r²SCAN predicts that RbYbO₂ (#166) has an effective mass of electrons of 0.56 mₑ.